[r2SCAN+rVV10] hydroxylated α-Al2O3(0001), with 15.3 bridging OH per nm², reaction O-H* + SiHMe3 → O-SiMe3* + H2 (first ligand exchange), 1.37 nm² cell: equilibrium length of the product's newly created Si-O bond = 1.73 angstrom
[r2SCAN+rVV10] α-cristobalite SiO2(101) slab with 4.9 single Si–OH groups per square nanometer of surface, reaction O-SiI3* + H2O → O-SiI2(OH)* + HI (co-reactant's ligand exchange; following O-H* + SiI4 → O-SiI3* + HI; the grafted Si is bonded to one O of the surface), A_cell = 1.63 nm²: equilibrium length of the product's newly created Si-O bond = 1.62 angstrom, equilibrium length of the product's newly created H-O bond = 0.97 angstrom
[r2SCAN+rVV10] amorphous Si2N2O surface bearing 1.7 NH2 groups, 3.4 OH groups and 3.4 NH groups per square nanometer, etch step (*N)(*O)2Si(NH2) + H2O(g) → (*N)(*O)Si(NH2)(OH) + *OH (H2O breaking the Si-O back bond), 1.18 nm² slab cell, reaction at the Si with starting bonds of 1.63 and 1.64 Å to O and 1.71 and 1.72 Å to N, of which the 1.63 Å one is cleaved (remark: its edge-sharing tetrahedra may be unusually reactive; one patch of a glass that a learned potential made; one site of one small amorphous model; the surface is metastable, as it has a lower form): equilibrium length of the product's new Si-O bond = 1.65 angstrom, equilibrium length of the product's new O-H bond = 0.96 angstrom
[r2SCAN+rVV10] TiO2(101) (anatase), bare, reaction SiCl4 → SiCl3* + Cl* (dissociative adsorption), A_cell = 1.16 nm²: equilibrium length of the product's newly created Si-O bond = 1.61 angstrom, equilibrium length of the product's newly created Cl-Ti bond = 2.25 angstrom